{"formula": "tetragonal (P4mm) PbTiO3(001) sandwiched between SrO-terminated SrRuO3(001) electrodes under short-circuit conditions", "case": "17 cation planes thick, ending in TiO2, cubic perovskite SrRuO3 strained to fit the film, abrupt single-domain model, with Al in place of all the outermost cations at its top interface, polarized toward the top interface, at the interface that the polarization points away from", "xc": "r²SCAN+rVV10", "remark": "not checked against measurements", "Ti(film)–Sr(electrode) contacts per unit interface area [per nm²]": 26.6, "shortest Ti(film)–Sr(electrode) distance [angstrom]": 3.37, "avg. contact length, film Ti to electrode Sr [angstrom]": 3.37}